Relaxed structures from a DFT study of an ordered monolayer of the phosphonic acid C10H6F17O3P (R-PO(OH)2 → RPO3H* + ½ H2, R = 1H,1H,2H,2H-perfluorodecyl) on bare RuAl(110)

They can include metastable forms, forms that only their symmetry keeps from distorting, and reference structures, such as a clean host or a free molecule. Many lattices were held, and may come from another functional. Learned potentials proposed many of the starting structures, and made any amorphous part.

A slab (28 Al, 20 C, 34 F, 10 H, 6 O, 2 P and 28 Ru atoms), relaxed in rev-vdW-DF2 with the first 28 atoms held:
128
Lattice="-8.9303 4.2098 0 -2.9768 -8.4196 0 0 0 42" pbc="T T F"
Ru -5.954 -6.315 1
Ru -2.977 -6.315 1
Al -10.419 -4.21 1
Al -7.442 -4.21 1
Al -4.465 -4.21 1
Al -1.488 -4.21 1
Ru -8.93 -2.105 1
Ru -5.954 -2.105 1
Ru -2.977 -2.105 1
Al -7.442 0 1
Al -4.465 0 1
Al -1.488 0 1
Ru -8.93 2.105 1
Ru -5.954 2.105 1
Al -4.465 -6.315 3.105
Ru -8.93 -4.21 3.105
Ru -5.954 -4.21 3.105
Ru -2.977 -4.21 3.105
Al -10.419 -2.105 3.105
Al -7.442 -2.105 3.105
Al -4.465 -2.105 3.105
Al -1.488 -2.105 3.105
Ru -8.93 0 3.105
Ru -5.954 0 3.105
Ru -2.977 0 3.105
Ru 0 0 3.105
Al -7.442 2.105 3.105
Al -4.465 2.105 3.105
Ru -5.96 -6.319 5.201
Ru -2.967 -6.326 5.187
Al -10.411 -4.21 5.206
Al -7.438 -4.218 5.212
Al -4.469 -4.207 5.179
Al -1.497 -4.206 5.173
Ru -8.921 -2.098 5.209
Al -7.432 0.013 5.164
Al -4.465 0.003 5.243
Al -1.504 0.003 5.23
Ru -8.954 2.12 5.223
Ru -5.951 2.1 5.202
Ru -5.956 -2.102 5.269
Ru -2.966 -2.097 5.25
Ru -2.975 -4.285 7.244
Ru -8.924 0.005 7.206
Ru -2.978 -8.383 7.323
Al -4.457 -6.335 7.271
Ru -5.897 -4.277 7.305
Ru -8.927 -4.228 7.316
Al -10.384 -2.12 7.333
Ru -6.068 0.059 7.301
Al -4.486 2.095 7.327
Al -7.466 2.161 7.286
Al -7.471 -2.181 7.379
Al -4.422 -2.067 7.355
Ru -2.967 0.042 7.385
Al -1.492 -2.146 7.491
O -4.86 -2.715 9.15
O -6.977 -1.328 9.053
O -1.375 -2.143 9.442
O -2.779 0.018 9.675
O -3.241 -8.254 9.783
H -11.295 -4.493 9.848
P -5.821 -1.817 9.967
P -1.553 -0.786 10.115
H -4.19 -0.302 10.185
H -7.702 -4.207 10.33
O -5.074 -0.609 10.62
H -6.148 -4.768 10.992
C -7.005 -4.102 11.183
C -6.535 -2.656 11.388
F -2.705 -3.878 11.49
H -7.371 -2.008 11.71
F -6.107 2.029 11.829
C -1.491 -0.901 11.916
H -5.779 -2.624 12.184
H -3.552 -1.6 12.191
H -0.475 -1.224 12.2
F -3.941 1.657 12.188
H -1.598 0.142 12.256
C -7.72 -4.534 12.452
F -8.928 -3.865 12.558
C -2.26 -3.25 12.635
C -2.553 -1.754 12.623
C -5.038 2.364 12.615
F -9.834 0.726 12.735
F -3.641 -6.089 13.034
F -5.486 -0.326 13.402
F -6.967 -4.183 13.561
F -10.455 -1.649 13.665
H -2.606 -1.422 13.671
C -2.958 -3.948 13.842
F -4.297 -3.653 13.767
C -2.807 -5.502 13.951
F -7.363 0.711 13.989
C -5.326 1.948 14.104
C -6.037 0.566 14.278
F -11.357 -3.99 14.635
F -9.092 -5.525 14.689
F -4.132 1.89 14.77
F -7.126 -1.905 14.928
F -1.631 0.523 14.906
F -2.468 -3.397 14.997
C -3.372 -7.608 15.421
C -3.164 -6.053 15.381
C -5.887 -0.022 15.725
F -4.31 -5.453 15.812
F -4.628 -0.544 15.839
F -9.212 2.221 15.942
C -6.93 -1.15 16.048
F -2.145 -5.735 16.233
F -8.114 -0.564 16.39
F -6.034 0.98 16.636
F -5.476 -2.906 16.747
F -8.159 -3.735 16.769
C -3.279 -8.213 16.867
F -2.179 -1.266 16.86
C -0.82 -1.265 16.971
C -6.473 -2.098 17.207
F -10.904 -3.987 17.26
F -4.013 -7.431 17.711
C -7.594 -3.027 17.773
F -5.996 -1.338 18.238
F -10.028 1.013 18.311
C -9.397 2.208 18.304
F -8.549 -2.316 18.408
F -8.069 1.995 18.412
F -7.039 -3.888 18.654
F -0.886 -1.278 19.366

A slab (28 Al, 20 C, 34 F, 10 H, 6 O, 2 P and 28 Ru atoms), relaxed in rev-vdW-DF2 with the first 28 atoms held:
128
Lattice="-8.9303 4.2098 0 -2.9768 -8.4196 0 0 0 42" pbc="T T F"
Ru -5.954 -6.315 1
Ru -2.977 -6.315 1
Al -10.419 -4.21 1
Al -7.442 -4.21 1
Al -4.465 -4.21 1
Al -1.488 -4.21 1
Ru -8.93 -2.105 1
Ru -5.954 -2.105 1
Ru -2.977 -2.105 1
Al -7.442 0 1
Al -4.465 0 1
Al -1.488 0 1
Ru -8.93 2.105 1
Ru -5.954 2.105 1
Al -4.465 -6.315 3.105
Ru -8.93 -4.21 3.105
Ru -5.954 -4.21 3.105
Ru -2.977 -4.21 3.105
Al -10.419 -2.105 3.105
Al -7.442 -2.105 3.105
Al -4.465 -2.105 3.105
Al -1.488 -2.105 3.105
Ru -8.93 0 3.105
Ru -5.954 0 3.105
Ru -2.977 0 3.105
Ru 0 0 3.105
Al -7.442 2.105 3.105
Al -4.465 2.105 3.105
Ru -5.976 -6.321 5.241
Ru -2.963 -6.312 5.235
Al -10.422 -4.215 5.166
Al -7.436 -4.197 5.17
Al -4.45 -4.219 5.207
Ru -8.955 -2.084 5.224
Ru -5.954 -2.101 5.186
Ru -2.977 -2.103 5.191
Al -7.433 0.003 5.227
Al -4.458 -0.003 5.244
Al -1.494 0.006 5.189
Ru -8.926 2.092 5.19
Ru -5.924 2.103 5.235
Al -1.518 -4.205 5.254
Ru -8.929 -4.233 7.225
Al -4.464 -6.314 7.293
Ru -5.974 -4.18 7.268
Al -7.454 -2.091 7.282
Al -4.465 -2.108 7.268
Al -1.496 -2.116 7.278
Ru -8.949 0.036 7.333
Ru -5.945 -0.037 7.34
Al -7.428 2.075 7.309
Ru -8.908 4.162 7.251
Ru -3.021 -4.177 7.44
Al -10.426 -2.133 7.442
Ru -2.928 -0.041 7.369
Al -7.427 -6.305 7.531
O -10.314 -2.183 9.35
O -3.021 -0.114 9.55
O -4.464 2.067 9.462
O -2.78 -4.236 9.711
O -9.202 0.143 9.701
H -5.451 -1.089 9.946
H -8.32 -0.218 9.941
O -5.577 -0.114 9.995
P -10.483 -0.833 10.061
P -4.163 0.712 10.103
F -7.7 -1.898 10.64
H -9.611 -3.247 11.704
F -1.029 -0.218 11.728
F -5.683 -2.713 11.788
C -10.355 -1.191 11.843
H -6.154 -6.595 11.933
C -3.864 0.968 11.865
C -7.93 -1.989 12.015
H -3.428 -1.196 11.991
H -2.44 -5.708 12.147
F -7.248 -4.264 12.127
C -9.385 -2.321 12.258
H -4.809 1.284 12.334
H -10.128 -0.256 12.376
C -6.834 -3.006 12.477
F -7.597 -0.755 12.546
C -3.287 -0.273 12.577
C -1.801 -0.151 12.864
F -8.111 2.319 12.982
H -9.514 -2.525 13.332
F -4.663 -4.491 13.354
F -1.726 -2.472 13.369
F -4.499 -7.348 13.458
H -3.789 -0.418 13.545
C -1.309 -1.254 13.85
C -6.454 -3.011 13.992
C -8.691 2.873 14.085
F -11.174 -4.279 14.247
F -5.818 -1.839 14.283
C -5.53 -4.238 14.38
F -6.342 1.019 14.444
F -6.341 -5.319 14.551
F -7.595 -3.073 14.745
F -2.813 -5.41 15.132
F -1.924 -1.042 15.056
F -8.938 0.832 15.317
C -8.295 2.04 15.361
F -9.085 -5.443 15.471
F -3.831 -2.969 15.452
C -6.756 1.773 15.506
C -4.672 -4.02 15.674
F -4.15 0.619 15.909
C -3.777 -5.243 16.091
F -4.534 -6.373 16.154
F -8.715 2.728 16.458
F -5.52 -3.716 16.702
F -6.782 -0.271 16.733
C -6.333 1.017 16.821
F -9.757 -1.558 16.939
C -4.783 0.999 17.059
F -7.354 -6.162 17.395
C -3.068 -5.071 17.482
F -11.206 -3.131 17.452
F -2.56 -3.811 17.606
C -10.818 -1.864 17.719
F -4.516 -1.252 17.869
F -6.908 1.608 17.906
C -4.296 0.04 18.194
F -2.966 0.22 18.359
F -3.991 -5.272 18.464
F -10.436 -1.789 19.011
F -4.924 0.317 19.356

A slab (28 Al, 20 C, 34 F, 10 H, 6 O, 2 P and 28 Ru atoms), relaxed in rev-vdW-DF2 with the first 28 atoms held:
128
Lattice="-8.9303 4.2098 0 -2.9768 -8.4196 0 0 0 42" pbc="T T F"
Ru -5.954 -6.315 1
Ru -2.977 -6.315 1
Al -10.419 -4.21 1
Al -7.442 -4.21 1
Al -4.465 -4.21 1
Al -1.488 -4.21 1
Ru -8.93 -2.105 1
Ru -5.954 -2.105 1
Ru -2.977 -2.105 1
Al -7.442 0 1
Al -4.465 0 1
Al -1.488 0 1
Ru -8.93 2.105 1
Ru -5.954 2.105 1
Al -4.465 -6.315 3.105
Ru -8.93 -4.21 3.105
Ru -5.954 -4.21 3.105
Ru -2.977 -4.21 3.105
Al -10.419 -2.105 3.105
Al -7.442 -2.105 3.105
Al -4.465 -2.105 3.105
Al -1.488 -2.105 3.105
Ru -8.93 0 3.105
Ru -5.954 0 3.105
Ru -2.977 0 3.105
Ru 0 0 3.105
Al -7.442 2.105 3.105
Al -4.465 2.105 3.105
Al -10.395 -4.209 5.142
Al -7.438 -4.209 5.182
Al -4.477 -4.213 5.183
Al -1.488 -4.207 5.172
Ru -8.944 -2.1 5.217
Ru -5.955 -2.1 5.193
Ru -2.979 -2.112 5.194
Al -7.436 0.004 5.17
Al -4.459 0.003 5.193
Al -1.515 0.006 5.155
Ru -8.922 2.11 5.211
Ru -5.955 -6.311 5.273
Ru -2.973 -6.309 5.315
Ru -5.947 2.103 5.285
Ru -8.954 -4.173 7.246
Ru -2.98 -4.148 7.25
Ru -8.924 -0.02 7.225
Ru -8.922 4.185 7.171
Ru -5.964 -4.166 7.271
Al -7.459 -2.114 7.332
Al -4.467 -2.102 7.34
Al -1.463 -2.117 7.336
Ru -5.968 -0.077 7.259
Ru -2.952 -0.057 7.272
Al -7.466 2.094 7.446
Al -4.507 -6.301 7.517
Al -4.44 2.092 7.495
Al -10.404 -2.069 7.556
O -7.223 1.766 9.299
O -4.336 -6.315 9.432
H -0.19 -0.341 9.372
O -4.649 1.957 9.397
O -10.699 -1.895 9.451
P -3.02 -6.682 10.13
P -5.984 2.214 10.103
O -11.807 -4.076 10.233
O -9.067 -4.64 10.383
H -10.024 -4.354 10.406
H -5.776 -0.688 10.96
H -7.475 -0.171 11.09
C -6.483 -0.099 11.567
C -6.044 1.367 11.689
C -3.071 -6.205 11.866
H -3.28 -5.123 11.886
H -4.907 -7.407 11.965
F -6.556 -2.895 11.989
H -5.049 1.452 12.156
H -10.995 -2.134 12.296
H -6.755 1.925 12.32
C -4.152 -6.984 12.647
F -8.474 -2.095 12.764
F -8.666 3.699 12.811
C -6.557 -0.712 12.95
C -7.121 -2.162 12.996
F -2.579 -0.936 13.12
H -4.682 -6.311 13.339
C -3.576 -8.1 13.505
F -8.105 -4.752 13.545
F -5.296 -0.744 13.52
F -1.033 -2.85 13.838
F -7.359 0.053 13.773
C -1.708 -0.583 14.121
F -5.614 -3.486 14.283
C -6.853 -2.906 14.358
F -2.838 -7.557 14.534
C -7.889 -4.026 14.688
C -1.224 -1.904 14.81
F -2.384 0.172 15.039
F -2.66 -4.68 15.125
F -9.058 -3.445 15.075
F -6.488 -5.861 15.269
F -3.513 -2.245 15.409
F -6.862 -2.008 15.383
F -6.37 2.115 15.405
F -8.971 2.53 15.445
C -7.406 -5.007 15.816
C -2.246 -2.455 15.867
C -2.084 -3.988 16.158
F -9.688 -0.089 16.21
F -4.785 0.31 16.357
C -5.585 2.554 16.43
F -4.105 -6.27 16.809
F -6.811 -4.29 16.81
F -2.073 -1.762 17.031
F -10.865 -2.437 17.125
C -5.097 1.3 17.236
F -9.305 -5.072 17.257
C -2.759 -4.435 17.504
C -3.028 -5.974 17.59
F -3.954 -3.784 17.634
F -7.36 0.607 17.603
F -3.983 1.621 17.959
C -6.165 0.729 18.226
F -1.944 -4.073 18.538
F -5.766 -0.493 18.644
F -3.772 -7.783 18.929
C -3.334 -6.508 19.027
F -6.307 1.527 19.304
F -4.296 -5.76 19.616
F -11.157 -2.282 19.798
